Calculated properties

At the PBEsol level, GaAl₄N₅ in I4/m, no. 87 shows a V/N of 8.5 A^3/atom.
According to BEEF-vdW, the (112̄0) surface plane of NaCuBrI in P3m1, no. 156 (10.8 Å film) has a calculated min. direct gap of 1.839 eV.
According to PBEsol, a neutral Sn-on-Te antisite (site 2 of 2) in SnSTe in C2 (24-atom cell) has a near-Fermi-level density of states (DOS, window half-width ≈ 0.4 eV) of 0.288 states/eV per atom.
According to HSE06, TiCuAl in Amm2 has a near-Fermi-level density of states (DOS, window half-width ≈ 0.4 eV) of 0.357 states/eV per atom, a spin polarization ratio near the Fermi energy of -2.43 % and a largest local magnetic moment (spin contribution) of 1.286 Bohr magnetons.